* aluminium nitride, defect pair of a N vacancy and Ge at the Al position, charge +2: r2SCAN meta-GGA average partial charge from Bader analysis of 2 nitrogen atoms 3.6 Å away from the defect center -2.42 e, average partial charge from Bader analysis of 2 nitrogen atoms 3.8 Å away from the defect center -2.41 e
* an adatom of Pd on free-standing monolayer 1T-PtSe2: rev-vdW-DF2 (remark: not checked against measurements) E_form (neutral, fcc Pd reference) 1.58 eV
* monoclinic hafnium dioxide [P21/c], Co at the Hf position, charge -1, spin 2, about C1 symmetry, nucleus: O with 1 Co at 2.02 Å and 2 Hf at 2.02 to 2.03 Å, 2.02 Å from the atom with the most spin: HSE06 hybrid DFT ¹⁷O A-tensor eigenvalue of smallest magnitude -7.57 MHz, ¹⁷O principal hyperfine coupling constant (middle by magnitude) -10.1 MHz, ¹⁷O HFC principal value A_ii (greatest in magnitude) -26.7 MHz, A_iso^core(¹⁷O) 5.20 MHz
* gaseous BCl2(dmp), name: dichloro(3-dimethylaminopropyl)borane: ωB97M-V without VV10//ωB97X-D3(BJ) μ_tot 6.03 D
* gaseous HfCl3(NH3), name: amminetrichlorohafnium: ωB97M-V without VV10//ωB97X-D3(BJ) (remark: not checked against measurements) electronic contribution to the mean static polarizability 14.9 Å³
* amorphous oxide with a metal composition of In:Ga:Zn = 3:1:1, interstitial H (charge 0; as H on metal; nearest metals In at 1.9 Å, Ga at 2.0 Å, Zn at 2.4 Å, In at 3.5 Å and Zn at 3.6 Å): r2SCAN meta-GGA (remark: not checked against measurements; a learned potential made the glass; the structure isn't a minimum in HSE06; this form is never the stable one in HSE06) rms width of the whole ESR spectrum from In, Ga and H hyperfine coupling 29.9 mT, rms EPR linewidth ΔB_rms (whole pattern, In, Ga and H hyperfine structure, top-contributing nucleus left out) 13.4 mT, spin participation number divided by the number of atoms in the cell (N ≈ 170) 0.028
* formation of Mo(HCOO)(OH)Br2 from MoO2Br2 and HCHO via gas-phase addition: PW6B95-D3(BJ)//ωB97X-D3(BJ) (remark: not checked against measurements) enthalpy of reaction at 298 K -52.1 kJ mol⁻¹
* cubic scandium(III) oxide [Ia-3], P interstitial: DD-RSH-CAM (remark: a lower state may be missing; this method missed its lab check) q_max (stable charge states) 5 e
* product complex of the vapor-phase ligand redistribution Nb(CH3)3Cl2 + AlCl3 → Nb(CH3)2Cl3 + Al(CH3)Cl2, singlet: ωB97X-D3(BJ) Al-C bond distance (bond that forms during the reaction) 1.93 Å, Mayer bond order for the aluminum–carbon bond established in the course of the reaction 1.14
* gaseous GeEt2, name: diethylgermanium: ωB97X-D3(BJ) germanium–carbon distance (centre to ligand) 1.989 Å, bond angle ∠(C–Ge–C) 96 °
* gaseous Sn(allyl)Cl3, name: (allyl)trichlorotin: ωB97M-V//ωB97X-D3(BJ) energy of the rearranged cation relative to the cation at the neutral geometry -0.62 eV, anion ΔE_relax (neutral geometry → loosely bound fragments) -1.52 eV
* single Al impurity in hydrogenated a-SiC with 42% H, charge +1, Fermi level at mid-gap, mean over cells' lowest sites: PBEsol on r2SCAN geometries (remark: not checked against measurements; the glass is a bond-switching model) solution energy referenced to bulk Al 1.51 eV, insertion energy relative to an isolated Al atom -2.30 eV
* a-WO3 surface (4.1 OH nm⁻²) representing the native oxide of tungsten, MoCl5 adsorbed on a full inhibitor layer of (dimethylamino)trimethylsilane (bound by SiMe3(NMe2) + H* → SiC3H9* + C2H7N; 2.7 per nm²), 1.46 nm² cell: transition-state theory on HSE06-D3(BJ)//r2SCAN+rVV10 (remark: not checked against measurements; one patch of a glass that a learned potential made; with estimated vibrations) decadic logarithm of the molecular desorption rate constant in s⁻¹ at 250 °C 11.8, decadic logarithm of the molecular desorption rate constant in s⁻¹ at 400 °C 12.9
* *CH2C(O)CHCO + *O → *CHC(O)CHCO + *OH on Ru(10-11): RPBE//rev-vdW-DF2 ΔE‡ from the separately adsorbed reactants 1.78 eV
* Zn,O-codoped wurtzite Al0.67Sc0.33N with 4.17% of the cation sites occupied by Zn and 4.17% of the anion sites by O, stress-free, one quasi-random Al30Sc16Zn2N46O2 cell: r2SCAN+rVV10 (remark: this method missed its lab check) ε_xx^∞ (x ⊥ c) 4.97, ε_zz^∞ (z ∥ c) 5.26
* 3C-carborundum, Ni at the Si position: r2SCAN meta-GGA m_loc(Ni), q = -1, PAW-sphere projection 1.48 μB
* isolated system of one neutral phosphorus atom and one neutral bromine atom, lowest electronic state found, head-on collision, by centre-of-mass energy: scalar-relativistic ωB97M-V (remark: not checked against measurements) distance of closest approach r_0 at E = 1000 eV 0.511 Å, distance of closest approach r_0 at E = 3000 eV 0.3357 Å
* gas-phase dissociative ionization e⁻ + YCl2(NHMe) → YCl(NHMe)⁺ + Cl + 2 e⁻: CCSD(T)//ωB97X-D3(BJ) (remark: not checked against measurements) 0 K thermochemical limit for the reaction 11.33 eV
* MeSO3H adsorbed on β-Si3N4(0001) with 6.0 NH2 and 6.0 NH per nm², coverage 0.67 per nm², reacted: split into CH3SO3 (unbound) and H (on N), 1 O-H bond opened: ωB97M-V//r2SCAN+rVV10 (remark: not checked against measurements; other products may be lower) adsorption energy of the reacted state relative to the gas-phase molecule (negative if exothermic) -1.53 eV
* gas-phase dissociative electron attachment e⁻ + PMe2 → PMe + CH3⁻: ωB97M-V//ωB97X-D3(BJ) (remark: not checked against measurements) 0 K thermochemical limit for the reaction 2.90 eV
* amorphous oxide with a metal composition of In:Ga:Zn = 2:1:2, In atom (with a share of the trapped electrons; neighbours O at 2.13, 2.21, 2.24, 2.26 and 2.33 Å; nearest metal In at 2.81 Å; 2.71 Å from the defect) at interstitial H (charge -1; as a hydroxyl; nearest metals Ga at 2.3 Å, In at 2.4 Å, Zn at 2.7 Å, In at 2.7 Å and Zn at 2.8 Å): r2SCAN meta-GGA (remark: not checked against measurements; a learned potential made the glass; it may ionize in a larger cell; metals trap two of the electrons, and in HSE06 such forms are almost never as stable as charge +1; without the cell's charged background, about 0.2 eV higher per unit of positive charge; with the core hole its sign may differ) initial-state chemical shift of the In 1s binding energy from its mean in the defect-free film 0.32 eV, In 1s binding energy shift in the initial-state approximation, relative to the same atom without the defect 0.12 eV
* HF-assisted hydrolysis of the Si-Br bond of SiH2(SiH3)-Br (cluster model of halogen-etched Si) in water, 3 further explicit waters, etchant at 1 mol/L, an alternative to the lowest path found, direct path with no adduct: PBE0-D3(BJ)/SMD//B3LYP-D4 (remark: this method missed its lab check; rough, as a constrained structure stands in for a saddle) ΔG‡ at 25 °C (maximum rise in G from the reactants or any prior minimum) 41.4 kJ mol⁻¹
* gaseous MnH, name: manganese monohydride: CCSD(T)//ωB97X-D3(BJ) (remark: not checked against measurements) vertical detachment energy of the anion 0.81 eV
* Al(CH3)F* dissociation into AlF* and CH3* on Mo(111): r2SCAN+rVV10//rev-vdW-DF2 (remark: this method puts whole depositions too far uphill) ΔE_rxn (species adsorbed separately) 0.00 eV